Computed values

r2SCAN meta-GGA predicts that the 11 O atoms (those within 4 Å of the defect) at interstitial H (charge -1; as H on metal; nearest metals In at 1.8 Å, In at 2.0 Å, In at 3.3 Å, Zn at 3.4 Å and Ga at 3.4 Å) in reduced-density amorphous InGaZnO4 (ρ = 5.53 g cm⁻³) (remark: not checked against measurements; a learned potential made the glass; usually not the lowest form at this charge; without the cell's charged background, about 0.2 eV higher per unit of positive charge) has a mean initial-state O 1s core-level shift (CLS) in binding energy vs. the same atoms without the defect of -0.19 eV.
r2SCAN meta-GGA predicts that the 10 non-hydroxyl O atoms (those within 4 Å of the defect) at interstitial H (charge +1; as a hydroxyl; nearest metals Zn at 2.4 Å, In at 2.5 Å, Zn at 2.6 Å, In at 2.7 Å and Ga at 3.0 Å) in amorphous In-Ga-Zn-O (In:Ga:Zn = 4:2:3) (remark: not checked against measurements; a learned potential made the glass; without the cell's charged background, about 0.2 eV higher per unit of positive charge) has a mean initial-state O 1s core-level shift (CLS) in binding energy vs. the same atoms without the defect of 0.17 eV.
r2SCAN meta-GGA predicts that the 90 O atoms in amorphous In-Ga-Zn-O (In:Ga:Zn = 5:1:6) (pristine structure from quench run 2) (remark: not checked against measurements; a learned potential made the glass) has a site-averaged O 1s binding energy shift ΔEB neglecting final-state effects for the 5 atoms with a first coordination shell of 4 In, relative to the overall O average of 0.23 eV, an average initial-state O 1s XPS chemical shift from the overall mean binding energy for the 8 atoms coordinated to 1 In, 1 Ga and 2 Zn of 0.13 eV, an initial-state O 1s core-electron binding energy (CEBE) relative to the mean of all O atoms, averaged across the 15 with bonds to 1 In and 3 Zn of 0.03 eV and a site-averaged O 1s binding energy shift ΔEB neglecting final-state effects for the 4 atoms with a first coordination shell of 4 Zn, relative to the overall O average of -0.08 eV.
PBEsol on HSE06 geometries gives the model's 2 O atoms bonded to two Hf and one Si in the amorphous SiO2 on the channel's lower face in a stack of Al-doped HfO2/SiO2 bilayer on the Si(001) substrate (remark: atoms' shifts narrowly missed their lab check; one small model of the interface; includes this model's interface dipole) an average initial-state O 1s XPS shift from the mean binding energy inside the amorphous SiO2 on the top side of the channel of 0.31 eV, a lowest initial-state O 1s XPS shift from the average binding energy inside the amorphous SiO2 on the top side of the channel of 0.19 eV and a highest initial-state ΔEB(O 1s) relative to the mean EB inside the amorphous SiO2 layer on the upper side of the channel of 0.43 eV.